Calculated properties

Crystal, Space group, Case, Method, Calculated band gap E_g [eV]
TaC, "P6_3/mmc, no. 194", started as wurtzite, DFT (r2SCAN), 0.00
ordered Ti0.75Hf1.25C, "P3m1, no. 156", -, DFT-PBE, 0.00
MgCd2HgS4, P1, P1 order with 67% unlike pairs, HSE06@PBE, 2.19
LiICl2, "R-3m, no. 166", at 3 GPa, r2SCAN+D3(BJ), 1.40
GaAl2, P-3m1, -1.5% uniaxial strain along [0001], DFT-PBE, 0.00
ordered WSe1.5Te0.5, "P3m1, no. 156", -3% uniaxial strain along [11-20], HSE06@PBE, 1.28
SiC3, "Imm2, no. 44", +2% uniaxial strain along [100], GLLB-SC, 1.34
SnGeSi2O8, "P3, no. 143", +0.8% biaxial strain in the (0001) plane, HSE06@PBE, 5.33